Calculated properties

r2SCAN+rVV10 run on bare TiN(100), MoO2Cl2 adsorbed on a full inhibitor layer of CF3COOH (bound by CF3COOH → C2O2F3* + ½ H2; 5.6 per nm²), 1.78 nm² cell finished: d(Mo_mol···F_inh), shortest = 3.64 Å, precursor Mo height above the top non-hydrogen atom of the undisturbed layer = 3.1 Å, Bader net charge of the adsorbate = 0.01 e
r2SCAN+rVV10 run on amorphous Si3N4 with 4.3 NH2 and 4.3 NH per nm², MoO2Cl2 adsorbed on a full inhibitor layer of hexafluoroacetylacetone (enol) (bound by Hhfac + NH2* → C5HO2F6* + NH3; 1.7 per nm²), 1.16 nm² cell (remark: one patch of a glass that a learned potential made; the slab has a lower form) finished: d(Mo_mol···F_inh), shortest = 3.06 Å, precursor Mo height above the top non-hydrogen atom of the undisturbed layer = 0.3 Å, Bader net charge of the adsorbate = 0.02 e